Simulation summary

Q: What does r2SCAN, from the optical spectrum give for rutile-type tantalum dioxide?
A: The plasma frequency of the conduction electrons is 4.97 eV.

Task: estimate the r2SCAN, from the optical spectrum result for BaAg3 (Pmma).
Answer: plasma frequency of the conduction electrons 4.14 eV

Task: estimate the r2SCAN, from the optical spectrum result for Ca4YO5 (I4/m).
Answer: plasma frequency of the conduction electrons 3.67 eV

Q: What does r2SCAN, from the optical spectrum give for BaPd (Cmcm, no. 63)?
A: The plasma frequency of the conduction electrons is 1.68 eV.